First-principles data

With r²SCAN+rVV10, we obtain for Cu2I8Pb3 in C2/m, No. 12 an enthalpy of formation of -0.53 eV/atom.
With r²SCAN+rVV10, we obtain for CaCd(OH)2Cl2 in P3m1 an enthalpy of formation of -1.86 eV/atom.
With r²SCAN+rVV10, we obtain for Br16Ge5Pb3 in Cm, No. 8 an enthalpy of formation of -0.71 eV/atom.
Calculations on KZnBP2O8 in C2/c with r²SCAN yield an enthalpy of formation of -2.41 eV/atom.